First-principles data

willemite-II Si₃N₄, +1.5% strain applied along the [001] axis / PBE (remark: doubtful) / conduction-band effective mass: 0.72 m₀; vs measured: Si3N4 (amorphous): electron mass 0.5 m_e (film, approximate value)
Ba₂Zr₂Co₃O₈ (space group I4/mmm) / PBE / D(E) averaged from about 0.4 eV below to about 0.4 eV above E_F: 0.509 states/eV per atom / spin polarization near the Fermi level: -43.72 %
Mg₅ZnSe₆ (space group R3) / HSE06@PBE / calculated bandgap: 3.19 eV
ordered Si₀.₅Sn₀.₅ (space group Imm2), under biaxial strain of +1.2% in the (001) plane / HSEsol / calculated smallest valence-to-conduction band gap at the same k-point: 0.226 eV